DFT results

Task: estimate the DD-r2SCANH with spin-orbit coupling result for the calcium tin sulfide Ca2SnS4 (I-42d, no. 122).
Answer: excess of the least direct gap over the band gap by DD-r2SCANH 0.00 eV

Task: estimate the DD-r2SCANH with spin-orbit coupling result for Bi1 Hg3 I1 Se4 (P6_3mc, no. 186).
Answer: excess of the least direct gap over the band gap by DD-r2SCANH 0.00 eV